Relaxed structures from a DFT study of the ligand transfer O* + Hacnac → O-H* + acnac* (acnac = 4-iminopent-2-en-2-olate), which hands acnac to a top Si atom (originally bonded to 4 O) on amorphous SiO2 with 1.4 free OH per nm²

They can include metastable forms and reference structures, such as a clean host or a free molecule. Learned potentials proposed many of the starting structures, and made any amorphous part.

A slab (C5H17NO59Si29), relaxed in r2SCAN+rVV10 with the first 34 atoms held:
111
Lattice="12.0481 0 0 -0.1842 12.0409 0 0 0 27.5" pbc="T T F"
H 6.495 8.504 6
H 1.397 2.37 6.221
H 5.891 4.253 6.189
H 11.44 11.547 6.235
O 0.269 11.591 6.618
O 0.771 2.226 6.933
O 8.161 3.645 7.092
H 10.633 4.226 7.212
Si 6.606 3.958 7.436
Si 6.571 8.685 7.449
Si 0.771 0.764 7.654
O 7.192 10.182 7.743
H 2.94 4.14 7.884
Si 9.444 3.98 8.027
O 5.941 2.668 8.148
O 7.549 7.546 8.092
O 5.076 8.57 8.086
O 2.237 0.405 8.21
O 6.488 5.182 8.481
O 9.145 0.083 8.704
O 11.695 0.874 8.784
O 9.067 5.368 8.81
O 3.884 10.753 8.875
O 9.703 2.679 8.951
Si 7.654 6.183 8.968
Si 7.948 10.878 9
Si 3.326 0.06 9.347
Si 10.2 1.178 9.301
Si 4.285 9.267 9.312
O 8.806 9.659 9.647
O 2.968 8.441 9.835
O 6.863 11.426 10.101
O 5.329 9.28 10.562
O 2.308 11.819 10.685
Si 2.991 4.276 9.366
O 3.072 5.871 9.534
Si 5.36 2.495 9.633
O 4.487 1.139 9.659
O 4.351 3.686 10.018
O 1.761 3.621 10.228
O 7.377 6.423 10.545
O 6.672 2.627 10.559
Si 2.88 7.037 10.604
O 10.406 1.039 10.879
Si 9.173 9.522 11.241
O 1.431 6.792 11.297
O 10.66 10.064 11.529
O 9.198 3.189 11.719
O 4.117 7.119 11.663
Si 7.116 11.611 11.692
Si 7.709 2.54 11.778
Si 1.358 3.277 11.775
O 9.036 7.999 11.771
O 11.814 3.066 11.896
O 8.058 0.968 11.961
Si 10.464 2.175 12.033
Si 7.746 7.04 11.989
Si 5.056 8.427 11.953
O 8.074 10.377 12.075
Si 2.038 0.272 12.164
O 2.115 1.912 12.266
O 6.473 7.91 12.527
O 0.332 11.87 12.463
O 1.75 4.589 12.705
O 5.847 11.775 12.694
Si 1.205 6.137 12.76
Si 11.345 10.679 12.875
O 4.291 9.36 13.021
O 6.981 3.126 13.072
O 8.073 5.93 13.116
O 11.721 6.115 13.316
O 2.836 11.634 13.274
O 10.391 1.423 13.434
O 0.286 9.484 13.416
O 1.947 7.23 13.742
O 10.173 11.099 13.902
Si 3.623 10.426 14.033
Si 6.309 0.028 14.316
Si 1.208 8.567 14.362
Si 9.435 0.449 14.459
O 7.714 11.677 14.519
Si 7.373 2.738 14.605
Si 8.201 5.725 14.73
O 6.165 1.585 14.874
Si 11.361 6.385 14.89
O 2.459 9.544 14.87
O 4.852 11.141 14.902
O 8.703 1.943 14.958
H 2.671 1.386 15.13
O 9.783 6.09 15.097
O 7.652 4.256 15.219
H 7.214 7.672 15.209
O 0.048 7.819 15.325
O 7.265 6.772 15.541
H 2.286 3.018 15.697
H 0.083 3.444 15.659
H 10.896 2.228 15.817
N 11.882 2.467 15.803
O 0.089 5.276 15.836
C 2.175 1.957 15.919
O 10.173 0.367 16.014
C 0.743 1.549 16.002
H 10.258 9.765 16.097
C 0.439 0.201 16.327
H 0.848 5.638 16.3
C 11.043 11.701 16.37
H 1.09 11.61 16.596
H 2.692 1.72 16.85
C 10.768 10.336 16.876
H 11.668 9.812 17.184
H 10.079 10.415 17.721

A slab (C5H17NO59Si29), relaxed in r2SCAN+rVV10 with the first 34 atoms held:
111
Lattice="12.0481 0 0 -0.1842 12.0409 0 0 0 27.5" pbc="T T F"
H 6.495 8.504 6
H 1.397 2.37 6.221
H 5.891 4.253 6.189
H 11.44 11.547 6.235
O 0.269 11.591 6.618
O 0.771 2.226 6.933
O 8.161 3.645 7.092
H 10.633 4.226 7.212
Si 6.606 3.958 7.436
Si 6.571 8.685 7.449
Si 0.771 0.764 7.654
O 7.192 10.182 7.743
H 2.94 4.14 7.884
Si 9.444 3.98 8.027
O 5.941 2.668 8.148
O 7.549 7.546 8.092
O 5.076 8.57 8.086
O 2.237 0.405 8.21
O 6.488 5.182 8.481
O 9.145 0.083 8.704
O 11.695 0.874 8.784
O 9.067 5.368 8.81
O 3.884 10.753 8.875
O 9.703 2.679 8.951
Si 7.654 6.183 8.968
Si 7.948 10.878 9
Si 3.326 0.06 9.347
Si 10.2 1.178 9.301
Si 4.285 9.267 9.312
O 8.806 9.659 9.647
O 2.968 8.441 9.835
O 6.863 11.426 10.101
O 5.329 9.28 10.562
O 2.308 11.819 10.685
Si 3.004 4.275 9.363
O 3.08 5.871 9.53
Si 5.364 2.49 9.631
O 4.486 1.139 9.657
O 4.367 3.69 10.02
O 1.776 3.609 10.213
O 6.69 2.592 10.543
O 7.371 6.423 10.544
Si 2.87 7.035 10.599
O 10.401 1.048 10.885
Si 9.167 9.512 11.241
O 1.418 6.786 11.28
O 10.659 10.042 11.526
O 9.194 3.189 11.729
O 4.105 7.116 11.662
Si 7.115 11.607 11.693
Si 7.711 2.531 11.774
Si 1.369 3.28 11.761
O 9.021 7.992 11.778
O 11.819 3.089 11.86
O 8.066 0.96 11.992
Si 10.48 2.195 12.032
Si 7.725 7.042 11.991
Si 5.039 8.428 11.95
O 8.067 10.369 12.075
Si 2.035 0.271 12.163
O 2.105 1.908 12.256
O 6.451 7.904 12.528
O 0.329 11.857 12.453
O 1.769 4.593 12.678
Si 1.205 6.131 12.749
O 5.833 11.774 12.677
Si 11.336 10.675 12.866
O 6.949 3.135 13.042
O 4.273 9.354 13.021
O 8.029 5.92 13.116
O 11.724 6.085 13.313
O 2.823 11.624 13.273
O 10.442 1.48 13.46
O 0.245 9.486 13.465
O 1.938 7.244 13.711
O 10.148 11.145 13.854
Si 3.599 10.418 14.036
Si 6.28 0.025 14.3
Si 9.432 0.502 14.429
Si 1.187 8.547 14.376
O 7.693 11.678 14.511
Si 7.329 2.741 14.573
Si 8.211 5.716 14.717
O 6.136 1.584 14.849
O 8.669 1.962 14.906
Si 11.379 6.32 14.898
O 2.441 9.533 14.874
O 4.844 11.125 14.894
O 9.768 6.091 15.087
O 7.587 4.269 15.198
H 0.43 0.737 15.276
O 0.048 7.759 15.33
H 6.45 6.821 15.53
O 7.408 6.873 15.567
H 8.594 10.286 15.587
H 11.743 4.35 15.855
O 0.071 5.234 15.858
O 10.003 0.207 16.017
H 8.208 8.688 16.138
N 8.813 9.503 16.201
C 0.294 0.447 16.324
C 10.92 11.667 16.422
H 0.995 11.96 16.671
H 0.167 1.374 16.889
C 9.904 9.43 16.921
C 10.933 10.404 16.958
H 11.852 10.08 17.426
H 9.368 7.427 17.494
H 11.096 7.823 17.656
C 10.081 8.206 17.758
H 9.935 8.478 18.806

A slab (C5H17NO59Si29), relaxed in r2SCAN+rVV10 with the first 34 atoms held:
111
Lattice="12.0481 0 0 -0.1842 12.0409 0 0 0 27.5" pbc="T T F"
H 6.495 8.504 6
H 1.397 2.37 6.221
H 5.891 4.253 6.189
H 11.44 11.547 6.235
O 0.269 11.591 6.618
O 0.771 2.226 6.933
O 8.161 3.645 7.092
H 10.633 4.226 7.212
Si 6.606 3.958 7.436
Si 6.571 8.685 7.449
Si 0.771 0.764 7.654
O 7.192 10.182 7.743
H 2.94 4.14 7.884
Si 9.444 3.98 8.027
O 5.941 2.668 8.148
O 7.549 7.546 8.092
O 5.076 8.57 8.086
O 2.237 0.405 8.21
O 6.488 5.182 8.481
O 9.145 0.083 8.704
O 11.695 0.874 8.784
O 9.067 5.368 8.81
O 3.884 10.753 8.875
O 9.703 2.679 8.951
Si 7.654 6.183 8.968
Si 7.948 10.878 9
Si 3.326 0.06 9.347
Si 10.2 1.178 9.301
Si 4.285 9.267 9.312
O 8.806 9.659 9.647
O 2.968 8.441 9.835
O 6.863 11.426 10.101
O 5.329 9.28 10.562
O 2.308 11.819 10.685
Si 3.002 4.273 9.364
O 3.073 5.869 9.533
Si 5.364 2.49 9.631
O 4.486 1.139 9.657
O 4.366 3.69 10.019
O 1.775 3.608 10.216
O 6.69 2.594 10.542
O 7.375 6.42 10.546
Si 2.87 7.036 10.6
O 10.4 1.048 10.884
Si 9.168 9.513 11.24
O 1.417 6.796 11.285
O 10.659 10.044 11.524
O 9.194 3.188 11.733
O 4.106 7.115 11.661
Si 7.113 11.607 11.693
Si 7.709 2.532 11.775
Si 1.366 3.277 11.764
O 9.023 7.992 11.777
O 11.817 3.086 11.86
Si 5.043 8.425 11.95
O 8.062 0.96 11.991
Si 10.478 2.192 12.036
Si 7.731 7.039 11.993
O 8.066 10.369 12.074
Si 2.036 0.269 12.164
O 2.105 1.907 12.259
O 6.453 7.897 12.529
O 0.331 11.853 12.455
O 1.769 4.594 12.679
Si 1.202 6.131 12.747
O 5.83 11.771 12.676
Si 11.337 10.672 12.866
O 6.944 3.138 13.041
O 4.278 9.35 13.022
O 8.043 5.922 13.123
O 11.728 6.086 13.323
O 2.825 11.621 13.271
O 0.253 9.476 13.449
O 10.439 1.462 13.454
O 1.943 7.227 13.726
O 10.153 11.133 13.861
Si 3.604 10.417 14.033
Si 6.28 0.024 14.299
Si 9.428 0.496 14.427
Si 1.19 8.547 14.371
O 7.691 11.671 14.507
Si 7.329 2.741 14.571
Si 8.225 5.712 14.725
O 6.135 1.583 14.848
O 8.666 1.955 14.895
Si 11.38 6.313 14.909
O 2.446 9.528 14.871
O 4.844 11.124 14.895
O 9.779 6.089 15.105
O 7.588 4.268 15.197
H 0.412 0.743 15.268
O 0.058 7.764 15.334
H 6.467 6.852 15.496
O 7.425 6.875 15.57
H 8.611 10.29 15.624
O -0.017 5.174 15.872
O 9.98 0.192 16.018
H 0.921 5.254 16.057
H 8.248 8.682 16.162
N 8.839 9.507 16.233
C 0.261 0.504 16.327
C 10.91 11.694 16.438
H 1.152 0.021 16.721
H 0.089 1.459 16.829
C 9.933 9.447 16.952
C 10.945 10.437 16.992
H 9.434 7.429 17.505
H 11.866 10.135 17.471
H 11.149 7.861 17.69
C 10.126 8.222 17.783
H 9.96 8.484 18.831
